According to r2SCAN, Hf4AlGe (space group I422) has a Vzz(Hf) of -12.2 ×10²¹ V/m², a ηQ(Hf) of 0.10, an absolute value of eQV_zz/h at the hafnium nucleus of 994 MHz, a maximum hafnium nuclear quadrupole resonance (NQR) frequency of 213 MHz, a Vzz(Al) of 3.31 ×10²¹ V/m² and a ηQ(Al) of 0.00.

According to r2SCAN, La6RuPd2 (space group P21/c) has a Vzz(Ru) of -1.79 ×10²¹ V/m², a ηQ(Ru) of 0.98, an absolute value of eQV_zz/h at the ruthenium nucleus of 19.9 MHz, a maximum ruthenium nuclear quadrupole resonance (NQR) frequency of 5.29 MHz, a Vzz(Pd) of -8.15 ×10²¹ V/m² and a ηQ(Pd) of 0.51.

According to r2SCAN+rVV10, Na(NH3)2NH2 (space group C2221) has a Vzz(Na) of 1.67 ×10²¹ V/m², a ηQ(Na) of 0.50, an absolute value of eQV_zz/h at the sodium nucleus of 4.21 MHz and a maximum sodium nuclear quadrupole resonance (NQR) frequency of 2.19 MHz.

At the r2SCAN level, La2Co3IrAs4 (space group P-4m2) shows a Vzz(La) of -2.51 ×10²¹ V/m², a ηQ(La) of 0.98, an absolute value of eQV_zz/h at the lanthanum nucleus of 12.5 MHz and a maximum lanthanum nuclear quadrupole resonance (NQR) frequency of 2.40 MHz.